First-principles data

CH3NH2* dissociation into CH3* and NH2* on the Al/Ni-terminated NiAl(110) surface by optB88-vdW//rev-vdW-DF2 (remark: the same calculation in rev-vdW-DF2 missed its lab check) → activation energy (Ea) relative to the adsorbed reactant state 2.11 eV, transition-state level on the energy profile, with the gas-phase reactant as zero 1.00 eV
AlHI_ad → AlH_ad + I_ad on Al-terminated γ-TiAl (110) by rev-vdW-DF2 (remark: this method missed its lab check) → activation energy (Ea) relative to the adsorbed reactant state 0.13 eV
CHCHCH* → C2H2* + CH* on Si-terminated RhSi(011) (MnP type, lattice parameters b < a < c) by rev-vdW-DF2 (remark: this method missed its lab check) → activation energy (Ea) relative to the adsorbed reactant state 2.04 eV
elementary step Ru(PF3)4* → Ru(PF3)3* + PF3* on the Ru/Si-terminated (110) surface of RuSi in the CsCl structure type by RPBE//rev-vdW-DF2 (remark: the saddle has no imaginary mode on a rigid slab; the top lies below the separated reactants or products) → activation energy (Ea) relative to the adsorbed reactant state -0.01 eV
reaction MoH2(cyclo[C(CHCH3)CHCHCHCH])(EtCp)* → MoH2(EtCp)* + cyclo[C(CHCH3)CHCHCHCH]* on Mo(110) by rev-vdW-DF2 (remark: this method missed its lab check) → activation energy (Ea) relative to the adsorbed reactant state 0.23 eV
reaction Ru(CH2CHCHCH2)(PhEt)* → Ru(CH2CHCHCH2)* + PhEt* on Ru(0001) precovered with 10.1 H per nm², 1.59 nm² cell, PhEt: ethylbenzene by rev-vdW-DF2 (remark: this method missed its lab check on clean surfaces' barriers; the barrier may be far too high, as the path may not begin at the reactant's lowest pose; the search may have missed a lower arrangement of the layer) → activation energy (Ea) relative to the adsorbed reactant state 0.46 eV, transition-state level on the energy profile, with the gas-phase reactant as zero -2.38 eV
reaction Ir(acac)(CO)2* → Ir(acac)(CO)* + CO* on Ir(211), acac: acetylacetonate by rev-vdW-DF2 (remark: this method missed its lab check) → activation energy (Ea) relative to the adsorbed reactant state 0.02 eV, transition-state level on the energy profile, with the gas-phase reactant as zero -4.34 eV
the reaction Al(CH3)2Cl2* → Al(CH3)2Cl* + Cl* on Al-terminated θ-CuAl2(001) by rev-vdW-DF2 (remark: this method missed its lab check) → activation energy (Ea) relative to the adsorbed reactant state 0.16 eV